As measured, bulk MgO (rock-salt, Fm-3m) has a band gap of 7.8 eV (approximate). HSE06+D3(BJ) predicts that the (001) surface of rocksalt MgO (17.0 Å thick film) has a calculated smallest direct gap of 4.962 eV. vdW-DF-cx predicts that a two-dimensional structure of trigonal ZrMo2O8 (space group P-3m1) (2 layers thick) has an ionization potential of 8.9 eV. r²SCAN predicts that Na2Sn5Bi (space group I4/mmm) has a formation energy of -0.1 eV/atom. r²SCAN predicts that Ag on the Li site in tetragonal LiGaSe2 (space group I-42d) (site fraction 1/8) has a lattice constant a of 5.892 Å, a lattice constant c of 10.84 Å, a mean distance from the doped site to its 4 nearest neighbours of 2.631 Å and a change in volume per atom of 0.845 %.